DFT results

r²SCAN run on Ti6GaGe [P-6m2] finished: volumetric mass density = 5.56 g/cm³, energy above the convex hull of competing phases = 28 meV per atom, cohesion energy = 4.74 eV/atom, density of states at the Fermi energy = 0.56 per eV per atom